Calculated properties

PBEsol gives Pb1 Se1 Sn2 Te2 in P-3m1, No. 164 (remark: doubtful: the gap is so narrow that the bands may be crossed or inverted) a theoretical direct band gap of 0.052 eV. PBEsol gives rock salt VC ((001) in-plane biaxial strain of -2%) a lowest zone-centre optic mode frequency (negative when imaginary) of 545.1 cm^-1. PBEsol gives Bi1 O6 Sc2 Ti1 in R3, No. 146 (using the TiBiFe₂O₆ cell parameters) a maximum local spin moment of 0.271 μ_B. PBEsol predicts that YGa2 in P6/mmm (remark: doubtful) has an average electron speed at the Fermi level of 6.424 10⁵ m/s and a C33 of 96.03 GPa.